DFT results

With r²SCAN+U+rVV10, we obtain for KCrCl3 (Cc) a computed minimum direct energy gap of 1.10 eV.
With r²SCAN+U, we obtain for Cs2NiO3 (Cmcm) a computed minimum direct energy gap of 0.60 eV.
Calculations on Cs2PdI2Br4 (I4/mmm) with r²SCAN+rVV10 yield a computed minimum direct energy gap of 0.86 eV.
Calculations on Li3CuS4 (I-42m) with r²SCANh yield a computed minimum direct energy gap of 2.81 eV, a crystallographic density Dx of 2.21 g/cc and an energy relative to the most stable decomposition products of 197 meV atom⁻¹.